Simulation summary

compound & space group & system & theory & remark & result \\
\hline
W(110) (clean surface) & - & reaction [C4H9O3P]H* + HfCp2Me2 → [C4H9O3P]Hf(C5H5)2Me* + CH4 (HfCp2Me2 = bis(cyclopentadienyl)dimethylhafnium) at a full inhibitor layer of butylphosphonic acid (bound by BuPO3H2 → PC4H10O3* + ½ H2; 5.4 per nm²), less one molecule per cell,, 1.48 nm² periodic slab, gas held at 10 Pa & transition-state theory on rev-vdW-DF2//r2SCAN+rVV10 & not checked against measurements; its electronic state is in doubt; the reference layer relaxed to a lower form; with estimated vibrations & E$_a$(from adsorbed state, 250 °C) in the Arrhenius rate law 1.90 eV; log k (base 10, k in s⁻¹) for the surface reaction from the adsorbed state at 250 °C -8.3 \\
monoclinic HfO$_2$ & - & P$_\text{Hf}$, M$_{tot}$ = 0 μ_B at q = +1, M$_{tot}$ = 1 μ_B at q = 0, metastable state at q = +1 & DD-r2SCAN & one charge is never the lowest (negative U); one vibration describes it poorly; from an extrapolated curve; such values missed their lab check & Huang–Rhys factor for lattice relaxation after the charge-state change +1 → 0, evaluated in charge state 0 110 \\
a-InGaO (In:Ga = 2:1) & - & O atom (bonded to 1 In and 2 Ga; 2.81 Å from the defect) at interstitial H (charge -1; as H on metal; nearest metals In at 1.9 Å, Ga at 2.4 Å, In at 2.6 Å, Ga at 2.9 Å and In at 3.0 Å) & LAK on r2SCAN geometries & such values missed their lab check; a learned potential made the glass; usually not the lowest form at this charge & nuclear quadrupole coupling constant C_Q of ¹⁷O -4.32 MHz \\
elementary step SiHI* → SiI* + H* on the Ni-terminated (100) surface of δ-Ni$_2$Si (axes b < a < c) & - & - & r2SCAN+rVV10//rev-vdW-DF2 & the same calculation in rev-vdW-DF2 missed its lab check & activation energy from the adsorbed reactant 0.33 eV \\
reaction Mo((CH3)3CN)2(N(CH3)2)* → Mo((CH3)3CN)(N(CH3)2)* + (CH3)3CN* on Si-terminated hexagonal MoSi2(10-11) & - & - & RPBE//rev-vdW-DF2 & this method puts whole depositions too far uphill & reaction energy relative to isolated adsorbed species, without coadsorbate interactions 0.21 eV \\
CH3C(C)C(CH3)CO adsorbed on Ru(10-15) & - & - & optB88-vdW//rev-vdW-DF2 & the same calculation in rev-vdW-DF2 missed its lab check & formation energy relative to CH$_4$(g), H$_2$O(g) and H$_2$(g) 4.17 eV \\
bare Ir(111) slab & - & O atom (bonded to H and C, and to Ir of the surface) of intact adsorbed CF3COOH, adsorbate coverage of 0.98 per nm² & r2SCAN ΔSCF on r2SCAN+rVV10 geometries & not checked against measurements & ΔBE(O 1s) vs. O bonded to H and C in CF$_3$COOH(g), bare-surface work function added -3.55 eV; initial-state part of the O 1s shift (relative to O bonded to H and C in gaseous CF3COOH, after adding the adsorbate-free surface's work function) 0.20 eV; final-state (screening) part of the O 1s shift (relative to O bonded to H and C in gaseous CF3COOH, after adding the adsorbate-free surface's work function) -3.75 eV \\
fluorinated β-phase Ga$_2$O$_3$(010) with 11.6 F per square nanometre & - & reaction Ga* + 3 F* + 2 N2H4(g) → Ga vacancy + GaF3(N2H4)2(g) at a top Ga atom (originally bonded to 3 F and 2 O), cell area 1.37 nm² & RPBE//r2SCAN+rVV10 & not checked against measurements; the surface is metastable, as it has a lower form & total reaction energy per atom removed 0.29 eV \\
H_O in a-InZnO (In:Zn = 1:1) & - & - & r²SCAN & a learned potential made the glass; not checked against measurements; in r2SCAN it would probably ionise first at some sites & standard deviation over sites of the lowest single-hop barrier, charge +1, from H on metal to a hydroxyl 0.30 eV \\
IrAl & Pm$\bar{3}$m & N atoms dispersed at random in the lattice interstices, concentration of 2.8 per 100 lattice sites, initially placed at the site identified by a DFT search, no lattice vibrations, isotropic average & r2SCAN + Kubo-Greenwood on PBEsol geometries & not checked against measurements; over 15% unsure, as the sampled cells differ; the extrapolation to zero broadening is over 20% unsure; spin-orbit coupling, which is left out, would probably raise it; the interstitials may not be on their most stable site; another site could change it twofold or more; many interstitials left their starting site & residual electrical resistivity 60.6 uOhm cm; residual electrical resistivity normalized by defect concentration 21 μΩ cm per % of sites \\
amorphous In-Zn oxide (In:Zn = 1:2) & - & O atom (bonded to 1 In and 3 Zn at 1.97 to 2.07 Å), defect-free, quenched sample 2 & LAK on r2SCAN geometries & such values missed their lab check; a learned potential made the glass & nuclear quadrupole coupling constant C_Q of ¹⁷O -1.11 MHz \\
reaction IrH(PF$_3$)$_4$(g) → Ir(PF$_3$)$_4$(g) + H(g) & - & - & r2SCAN-D4//ωB97X-D3(BJ) & not checked against measurements & BDE at 0 K 3.46 eV \\
fluorinated w-ZnO(0001) slab (bridging F: 5.6 nm⁻²) with 5.5 HF nm⁻² adsorbed & - & cell area 1.08 nm² & HSE06//r2SCAN+rVV10 & a rebuilt layer, which a real surface needn't reach; the polar slab has an unscreened field & highest occupied state of the slab's upper half relative to the vacuum level -6.49 eV; LUMO level of the upper half of the slab relative to vacuum -2.57 eV \\
bare Mo(110) slab & - & C atom (bonded to 3 H and N; one of 4 alike) of intact adsorbed SiMe2(NMe2)2, adsorbate coverage of 0.89 per nm² & r2SCAN on r2SCAN+rVV10 geometries & at best metastable, as a reacted form is lower & net Bader charge of the carbon atom in the ground state 0.27 e; C Bader charge (core-hole state, incl. hole charge) -0.84 e; screening electrons gained by the adsorbate with the core hole (Bader count, which overstates charge transfer) 0.48; difference between the highest and lowest initial-state C 1s shifts of like atoms 0.22 eV \\
interstitial N at the coincidence interface of tetragonal MoSi2(110) with Ru(0001) & - & 1.24 nm² of interface per solute atom, supercell with 7:19 surface cells, rotation angle 4.2°, in-plane strains in Ru of 1.6% and 1.3% & GGA-PBEsol & not checked against measurements; an idealized interface, with no sites tried inside the Ru & ΔE$_{seg}$ for the preferred segregation site, vs an interstitial site in bulk MoSi$_2$ (<0 = bound) -2.42 eV \\
amorphous indium gallium zinc oxide with an atomic ratio of In:Ga:Zn = 1:3:6 & - & O atom (bonded to 1 Ga and 3 Zn; 3.59 Å from the defect) at an O vacancy (charge 0; the missing O was bonded to 1 In, 1 Ga and 2 Zn; nearest metals Ga at 1.7 Å, Zn at 1.7 Å, Zn at 1.9 Å, In at 2.8 Å and Ga at 3.5 Å) & r²SCAN & not checked against measurements; a learned potential made the glass; with the core hole its sign may differ & initial-state O 1s core-level binding energy shift relative to the O average in the defect-free film 0.41 eV; O 1s binding energy shift in the initial-state approximation, relative to the same atom without the defect -0.14 eV \\